Bi₁₂Ti₀.₆₆₇Sn₀.₃₃₃O₂₀ (I23), chemically disordered alloy
functional: r²SCAN
E_form: -1.43 eV per atom

LiSmGe (P-62m), (10-10) surface, ending in Li over LiSmGe
functional: r²SCAN
work function Φ: 2.71 eV

KCuS (Pnma), V_{S}
functional: DD-RSH-CAM
remark: further charges may be stable
charge-state transition level (+/0) referenced to the VBM: 1.74 eV
charge-state transition level (+/0) under the CBM: 2.91 eV

kermesite (antimony oxysulfide) (P1̄), N_{S}, site 2i at 0.49 0.31 0.2, in the growth that favours it most
functional: r²SCAN+rVV10 with HSE06 band edges
remark: further charges may be stable
formation energy with the Fermi level at midgap: 2.30 eV

AgCuGa2Se4 (I-4), Ni on Cu's site
functional: r²SCAN with HSE06 band edges
charge-state transition level (+/0) referenced to the VBM: 0.61 eV
charge-state transition level (+/0) under the CBM: 0.69 eV

orthorhombic yttrium fluoride, neutral V_{F}, site 8d at 0.17 0.56 0.88, F-rich
functional: r²SCAN
ΔE_f: 6.82 eV

TiBi₂ (Fddd), dilute-limit Sn incorporation
functional: r²SCAN
remark: it replaces Bi; with a chemical potential of 0.0 eV for the replaced atom
solution energy E_sol (elemental solute reference): -0.23 eV

Ti3NbN4 (Pm-3m), N migration by the vacancy mechanism, path: the easiest
functional: r²SCAN on a learned potential's paths
activation energy for migration: 2.89 eV

Ba3MnNb2O9 (P-3m1), (10-11) surface, ending in half a plane of MnO2 over BaO, from the bulk band edges
functional: r²SCAN+U
EA: 2.02 eV

C₁₀H₁₂Cl₂CuN₄O₂ (P1̄)
functional: r²SCAN+rVV10
convex hull distance ΔE_hull: 263 meV per atom
energy of cohesion: 4.64 eV per atom
density ρ: 1.83 g/cm³

trirutile cobalt tantalate(0 0 1) slab, terminated by a half layer of CoO₂ over TaO₂, from the bulk band edges
functional: r²SCAN+U
EA: 3.59 eV

RbZn4(BO3)3 (P2/c), Mn on Zn's site, site 4g at 0.21 0.33 0.56
functional: r²SCAN with HSE06 band edges
zero-phonon line for electron capture in charge state +1: 3.10 eV
Franck-Condon shift d_FC for capture of an electron by a center of charge +1: 1.43 eV
average vibrational quantum for electron capture by a centre of charge +1: 84 meV
classical electron capture barrier ΔE_b (initial charge +1): 0.49 eV
photoluminescence peak energy for radiative recombination of a conduction-band electron with the defect in charge state +1: 1.68 eV
spectral width of the emission at T = 300 K (e⁻ capture, initial q = +1): 0.85 eV

zinc tungstate(0 0 1) slab (P2₁/c), terminated by O over O and ZnW
functional: r²SCAN
average surface stress (f_xx + f_yy)/2 (positive in tension): 1.3 N/m

Cu₂Cd₀.₀₈₃Zn₀.₉₁₇GeSe₄ (I4̄2m), chemically disordered alloy
functional: HSE
theoretical bandgap energy: 0.81 eV

sodium tetrachloropalladate(1 0 0) slab (P4/ncc), terminated by Cl over Na, from the bulk band edges
functional: r²SCAN
EA: 3.89 eV

Ca₆RhPt (Amm2)
functional: r²SCAN+rVV10
density of states at the Fermi energy including spin-orbit interaction: 0.56 per eV per atom
atomization energy per atom with SOC: 3.48 eV per atom

BaZnMnF₆(112̄0) slab (P312), terminated by F over F and F
functional: r²SCAN+U
average surface stress (f_xx + f_yy)/2 (positive in tension): 0.4 N/m

ordered Ga₀.₁₂₅Al₀.₈₇₅N (Cm), Si_{Al}, site 4b at 0.25 0.25 0.5
functional: r²SCAN with HSE06 band edges
remark: further charges may be stable
unpaired-electron count n_unp at a net charge of +1: 0.00
unpaired-electron count n_unp at a net charge of 0: 1

C₉H₂₁P (P1̄), V_{H}, site 2i at 0.21 0.45 0.49
functional: DD-RSH-CAM
charge-state transition level (+/0) referenced to the VBM: 1.83 eV
charge-state transition level (+/0) under the CBM: 5.79 eV
charge-state transition level (0/−) referenced to the VBM: 5.30 eV
charge-state transition level (0/−) under the CBM: 2.32 eV

FeNiP₆(1 0 0) slab (C2/m), terminated by P over 2 P
functional: r²SCAN
surface energy σ: 1.35 J m-2

ordered Mg₀.₂₅Cd₀.₇₅Se (P4̄3m)
functional: r²SCAN+rVV10
convex hull distance ΔE_hull: 8 meV per atom
energy of cohesion: 2.98 eV per atom
density ρ: 5.06 g/cm³

double perovskite lanthanum magnesium titanate, Hᵢ, in the growth that favours it most
functional: r²SCAN with HSE06 band edges
remark: further charges may be stable
formation energy with the Fermi level at midgap: 0.95 eV

Cu₂SiSe₃ (Cc), P_{Si}
functional: DD-RSH-CAM
charge-state transition level (+/0) referenced to the VBM: 0.39 eV
charge-state transition level (+/0) under the CBM: 1.39 eV
charge-state transition level (0/−) referenced to the VBM: 0.84 eV
charge-state transition level (0/−) under the CBM: 0.94 eV

MnSiF6 (R-3), (10-14) surface, ending in F over F and MnSiF2, from the bulk band edges
functional: HSE
EA: 2.39 eV